DFT results

crystal	symmetry	system	functional	remark	reduction in lattice thermal conductivity at 300 K [%]	defect-induced thermal resistivity at 300 K [m K/kW]
3C-SiC	F-43m	interstitial Al, charge +3, no free-carrier scattering, 1e20 defects/cm³	HSE06 (partly with r²SCAN force constants) + T-matrix and Boltzmann transport	the same calculation in r2SCAN missed its lab check on dopants that give free carriers; the defect's scattering is probably a little low; may not be converged in the phonon mesh	45	1.5